Q: What does PET-OMat-S (machine-learned potential) give for the (001) surface of BaMoS4 (space group #88) (8.1 Å film)?
A: The γ_surf is 0.1 J/m^2.

Task: estimate the PBEsol result for the (001) surface of rock-salt lead selenide (space group #225) (15.5 Å film).
Answer: γ_surf 0.3 J/m^2